Calculated properties

Task: estimate the SevenNet-l3i5 (machine-learned potential) result for a neutral H interstitial (H<sub>i</sub>) in rhombohedral TaSiC<sub>2</sub> (R3m) (28-atom supercell, elemental reference states).
Answer: formation enthalpy 0.74 eV

Q: What does MACE-MPA-0 (machine-learned potential) give for a neutral C vacancy in Ti3HfCN3 (P4/mmm) (32-atom cell, from the pure elements)?
A: The formation enthalpy is 1.49 eV.

Task: estimate the DFT-PBE result for a neutral vacant Ba site (VBa) in rhombohedral Ba<sub>2</sub>N (dibarium nitride) (R-3m) (36-atom supercell, Ba-rich conditions) (remark: doubtful: it includes the strain energy of another functional's geometry).
Answer: formation enthalpy 0.71 eV

Q: What does DFT-PBEsol give for a neutral Zn vacancy (site 1 of 3) in Mg2CdZn3Se6 (P3m1) (36-atom cell, from the pure elements)?
A: The formation enthalpy is 3.51 eV.